DFT results

CaSc2Ru (#123) was studied in r2SCAN meta-GGA, where its ρ × λ (worst axis) equals 27.3 ×10⁻¹⁶ Ω m². ZrCo3P2 (#12) was studied in r2SCAN meta-GGA, where its ρ × λ (worst axis) equals 65.3 ×10⁻¹⁶ Ω m² and its transport spin polarisation equals -13 %. Mo2Ir2PtB5 (#44) was studied in r2SCAN meta-GGA, where its ρ × λ (worst axis) equals 24.8 ×10⁻¹⁶ Ω m². GdPdAuSi2 (#119) was studied in r2SCAN meta-GGA, where its ρ × λ (worst axis) equals 19.6 ×10⁻¹⁶ Ω m². Within r2SCAN meta-GGA, Ca2ZnGe3 (#25) is found to have a ρ × λ (worst axis) of 39.3 ×10⁻¹⁶ Ω m². Within r2SCAN+rVV10, In2SnSb3 (#9) is found to have a ρ × λ (worst axis) of 90.2 ×10⁻¹⁶ Ω m². Within r2SCAN meta-GGA, Th2MgRuTl (#11) is found to have a ρ × λ (worst axis) of 46.5 ×10⁻¹⁶ Ω m². Within r2SCAN meta-GGA, Ni15IrZn4 (#123) is found to have a ρ × λ (worst axis) of 22.0 ×10⁻¹⁶ Ω m² and a transport spin polarisation of 30 %. Within r2SCAN meta-GGA, NbFe4B2 (#65) is found to have a ρ × λ (worst axis) of 16.3 ×10⁻¹⁶ Ω m² and a transport spin polarisation of 50 %. Within r2SCAN meta-GGA, Nb2W3Mo2 (#12) is found to have a ρ × λ (worst axis) of 10.2 ×10⁻¹⁶ Ω m². Within r2SCAN meta-GGA, VNi4Al5 (P4/mmm) is found to have a ρ × λ (worst axis) of 30.9 ×10⁻¹⁶ Ω m². Within r2SCAN meta-GGA, Hf4C2TeS (#187) is found to have a ρ × λ (worst axis) of 59.5 ×10⁻¹⁶ Ω m².